H on O's site in a stack of monoclinic HfO2(010) between TiN(001) electrodes with 7.5 more O per nm², 2.0 Å from the electrode's outer plane at interface 1, at a site bonded to 1 Hf + 1 Ti, 9.4×10¹³ per cm²; LAK (remark: one site in one model; the defect moves or rebonds away from this site); number of electrons donated to the metal gate by the defect, Bader partitioning 1.61; Q_Bader(H) 0.65 e